Calculated properties

* PbAc3Te2 in Immm: r²SCAN+rVV10 DOS at E_F with SOC 0.35 per eV per atom
* Nb₂Se₃ in P2₁/m: r²SCAN unscreened plasma frequency 1.67 eV, v_F,rms 2.44 ×10⁵ m/s, ρ_0 × λ 48.8 ×10⁻¹⁶ Ω m², min. plasma freq. 1.19 eV, Drude plasma energy (maximum over directions) 2.23 eV, ρ × λ (best axis) 31.2 ×10⁻¹⁶ Ω m²
* Hf4C2TeSe in P-6m2: r²SCAN electron occupation of the 5d subshell per hafnium atom 3.0, hafnium 5d band centre (filled states only, Fermi level at zero) -3.88 eV, electron occupation of the 2p subshell per carbon atom 3.4, carbon 2p band centre (filled states only, Fermi level at zero) -4.00 eV, electron occupation of the 5s subshell per tellurium atom 1.6, tellurium 5s band centre (filled states only, Fermi level at zero) -12.90 eV
* Y2MgTe4 in C2/m: HSE06 calculated minimum direct band gap 1.69 eV, calculated band gap in the presence of spin-orbit coupling 1.25 eV, calculated direct band gap with SOC 1.40 eV
* Bi₂Au₃K₂Cs in R3̄m: r²SCAN+rVV10 energy above the convex hull 0.0 meV/atom, E_coh 2.83 eV/atom, mass per unit volume 7.94 g/cm3, spin-orbit-corrected formation energy per atom -0.406 eV/atom
* Bi₃GaIn₁₂ in P4/mmm: r²SCAN resistivity × MFP, worst axis 12.5 ×10⁻¹⁶ Ω m²
* FeIr3Al4 in P4/mmm: r²SCAN unscreened plasma frequency 4.73 eV, v_F,rms 7.06 ×10⁵ m/s, ρ_0 × λ 17.4 ×10⁻¹⁶ Ω m², min. plasma freq. 3.92 eV, Drude plasma energy (maximum over directions) 5.09 eV, ρ × λ (best axis) 15.3 ×10⁻¹⁶ Ω m²
* LiI in P6₃/mmc: r²SCAN+rVV10 shifted to the HSE06 gap refractive index perpendicular to the c axis at 589 nm 2.09, refractive index along the c axis at 589 nm 2.10; vs observed: LiI (NaCl type, Fm-3m): refractive index = 1.955 (at 589 nm, 291 K)
* Co7Ni2Ir in C2/m: r²SCAN density of electronic states at ε_F 0.98 per eV per atom
* Au₄AgPd₇ in P1̄: r²SCAN average Bader volume per Pd atom 15.3 Å3, average Bader volume per Ag atom 15.0 Å3, average Bader volume per Au atom 17.2 Å3
* Sc₅Ge₂Bi₂ in Cmce: r²SCAN 44 component of the elastic stiffness tensor in Voigt notation 34.4 GPa, 55 component of the elastic stiffness tensor in Voigt notation 51.3 GPa, 66 component of the elastic stiffness tensor in Voigt notation 33.7 GPa
* NaOCN in R3m: r²SCAN + spin-orbit coupling spin-splitting energy ΔE (VB) 0.00 meV, CB spin splitting 0.00 meV
* Ca3Pd4Al2 in C2/m: r²SCAN average Bader volume per Ca atom 14.8 Å3, average Bader volume per Pd atom 30.0 Å3, average Bader volume per Al atom 13.5 Å3
* Zn₅NbHf₄ in P4/mmm: r²SCAN average Bader volume per Hf atom 16.5 Å3, average Bader volume per Nb atom 17.2 Å3, average Bader volume per Zn atom 18.0 Å3
* YLaCa₂Se₄ in P2/m: r²SCAN+rVV10 real part of the dielectric function at 633 nm 1.2, imaginary permittivity ε″ at 633 nm 1.8
* La5Al2Ge in I4/mcm: r²SCAN first-neighbor distance r(Al–Al) 2.83 Å, first-neighbor distance r(La–La) 3.11 Å, closest La–Ge contact distance 3.25 Å